Simulation summary

Q: What does PBEsol give for the 8-formula-unit CaTiO3 perovskite supercell with 1 La substituted for Ca and 1 Ga for Ti (SG P1, 1 SQS cell, unstressed, pc axes a ≤ b ≤ c) (remark: not checked against measurements; includes local shifts around the defects)?
A: The mean Ti polar displacement ⟨ua⟩ is 0.003 Å, the average polar displacement of Ti along b is 0.007 Å and the mean polar off-centring of titanium along the c axis is 0.032 Å.

Q: What does r²SCAN+rVV10 give for rutile-phase TiO2 containing 2 La in place of Ti and 1 vacant O site per 16 formula units (energetically most favorable arrangement found, stress-free (P1), referred to the ideal rutile cell with a ≤ b) (remark: not checked against measurements; the rutile cell is partly reconstructed; the rutile cell can't hold a distortion that may lower it; undoped rutile TiO2 comes out much too soft; includes local shifts around the defects)?
A: The mean Ti polar displacement ⟨ua⟩ is 0.051 Å, the average polar displacement of Ti along b is 0.041 Å, the mean polar off-centring of titanium along the c axis is 0.031 Å and the ionic polarisation using formal charges is 11.8 μC cm⁻².